Calculated properties

DFT-HSE06 predicts that Ga_C in rhombohedral Sc2C3N6 (No. 167) (sublattice concentration 1/12) has an a-axis length of 5.997 Å, a unit-cell parameter c of 29.27 Å, a mean dopant–neighbour distance over the 2 closest atoms of 1.721 Å and a relative change in volume per atom of 1.735 %. SG4 predicts that a free-standing 2D crystal of orthorhombic BiNO4 (No. 39) (thickness of 2 layers) has an EA of 5.22 eV. rSCAN gives trigonal CsLaSnF6 (No. 150) (remark: doubtful) a hole effective mass mh* harmonically averaged over directions of 3.028 mₑ. DFT-r2SCAN gives P_C (site 3 of 3) in monoclinic Hf3Zr2C3N2 (No. 8) (sublattice concentration 1/9) an a-axis length of 5.717 Å, a unit-cell parameter b of 3.301 Å, a unit-cell parameter c of 13.59 Å, a mean dopant–neighbour distance over the 6 closest atoms of 2.478 Å and a relative change in volume per atom of 2.737 %. DFT-r2SCAN predicts that N_O (next to 2 Hf and 1 Nb) in tetragonal HfNbO4 (No. 113) (sublattice concentration 1/16) has an electronic density of states near the Fermi level (within about 0.4 eV) of 0.488 states/eV per atom. DFT-r2SCAN gives neutral H_i in tetragonal In2Ga4P3As3 (No. 115) (24-atom supercell, referenced to the pure elements) a ΔEf of 1.76 eV. DFT-r2SCAN predicts that the (010) surface of MnRhP (Pnma) (5.4 Å film) (remark: doubtful) has a γ_surf of 1.68 J/m². SevenNet-l3i5 (machine-learned potential) gives neutral V_Ga in rhombohedral TiCoPtGa (No. 160) (32-atom supercell, referenced to the pure elements) a ΔEf of 1.30 eV. DFT-PBEsol gives tetragonal YPt2Cu2 (No. 139) an elastic stiffness constant C33 of 230.3 GPa, an elastic stiffness constant C44 of 37.21 GPa, a ν (Hill average) of 0.385, a longitudinal acoustic velocity (polycrystalline average) of 4.023 km/s, a vt (polycrystal) of 1.737 km/s and a Debye temperature ΘD from the average sound velocity of 227.9 K. DFT (LDA) gives rhombohedral Pt3Te8 (No. 148) an electronic density of states near the Fermi level (within about 0.4 eV) of 0.484 states/eV per atom. DFT (LDA) predicts that I_Se (site 6 of 6) in trigonal ordered Hf0.5Ti0.5S0.5Se1.5 (No. 156) (sublattice concentration 1/18) has an electronic density of states near the Fermi level (within about 0.4 eV) of 0.389 states/eV per atom. DFT-HSE06 gives Ti_Ta (16-fold site) in hexagonal Ta (No. 194) (sublattice concentration 1/36) a substitution energy of 0.87 eV. DFT-HSE06 predicts that the (001) surface of YbNiGa (Pnma) (14.7 Å film) has an electronic density of states near the Fermi level (within about 0.2 eV) of 0.503 states/eV per atom. vdW-DF2 predicts that N_O (site 1 of 3) in monoclinic CaRuBi2O8 (No. 10) (sublattice concentration 1/16) has an electronic density of states near the Fermi level (within about 0.4 eV) of 0.467 states/eV per atom. Experimentally, MoS2 (R3m) has a = 3.16, c = 18.45 Å (molybdenite-3R) and a density of 5.0098 g/cm³ (3R, single crystal). r²SCAN+rVV10 gives 3R-MoS2 an a-axis length of 3.177 Å, a unit-cell parameter c of 18.54 Å, a ρ_calc of 4.922 g/cm3, an average distance from each atom to its closest neighbor of 2.404 Å and a mean nearest-neighbour (NN) distance of sulfur for a coordination number of 3 of 2.404 Å. DFT-PBEsol predicts that P_N (site 2 of 2) in γ-Nb4N3 (sublattice concentration 1/15) has an electronic density of states near the Fermi level (within about 0.4 eV) of 0.435 states/eV per atom. DFT-PBEsol predicts that Ti_Zr in hexagonal Sc2ZrS3 (No. 194) (sublattice concentration 1/6) has a substitution energy of 0.71 eV. DFT-HSE06 gives neutral N_i in orthorhombic Hf4IrZn3 (No. 47) (32-atom supercell, referenced to the pure elements) (remark: doubtful: it includes the strain energy of another functional's geometry) a ΔEf of -1.67 eV. PET-OMat-S (machine-learned potential) predicts that monoclinic CaNi2In2 (No. 12) has an average volume per atom of 20.5 A^3/atom. DFT-PBEsol predicts that a (110) slab of cubic Cs2TaBr6 (No. 225) (11.3 Å thick film) has an electronic density of states near the Fermi level (within about 0.2 eV) of 1.151 states/eV per atom. DFT-PBEsol gives a (101) slab of tetragonal La4YGa5 (No. 123) (7.2 Å thick film) an electron work function of 3.39 eV. DFT-HSE06 predicts that a neutral Ga-on-Pt antisite (next to 4 Hf and 8 Pt) in HfPt6Ga (P4/mmm) (32-atom cell, from the pure elements) (remark: doubtful: it includes the strain energy of another functional's geometry) has a ΔEf of -0.02 eV. AM05 gives a (101) slab of MoSi2-type Ti2Pd (5.9 Å thick film) an electron work function of 2.89 eV. DFT-r2SCAN predicts that a neutral Ta-on-Nb antisite (site 1 of 2) in Ta4Nb2C3 (P3m1) (36-atom cell) has an avg. 1NN radial relaxation around the defect (+ outward, − inward) of -0.011 Å and a maximum change in position of a host atom of 0.011 Å. DFT (LDA) gives neutral V_Ru in cubic Ta2CrRu (No. 225) (32-atom supercell, referenced to the pure elements) a ΔEf of 2.79 eV. DFT-PBEsol gives monoclinic Sr3Ir2Ga4 (No. 12) a shortest nearest-neighbor distance of 2.455 Å. DFT-HSE06 gives a (11-20) slab of trigonal Sc2O (No. 164) (6.4 Å thick film) a computed electronic band gap of 0.00 eV. DFT-PBEsol gives the (11-20) surface of BaCo2F6 (P-31m) (8.0 Å film) a largest single-site spin moment (m_max) of 2.596 Bohr magnetons. DFT (LDA) gives triclinic CuClI (No. 2) an electronic density of states near the Fermi level (within about 0.2 eV) of 0.536 states/eV per atom. DFT-HSE06 predicts that Mg3WO6 (R-3) has an a-axis length of 8.611 Å and a unit-cell parameter c of 10.17 Å. DFT-r2SCAN predicts that a neutral O vacancy in TiMn2O6 (P-31m) (27-atom cell, from the pure elements) (remark: not the ground state) has a ΔEf of 3.27 eV. r²SCAN+rVV10 predicts that trigonal Sn5Te7 (No. 164) has a formation energy of -0.24 eV atom⁻¹.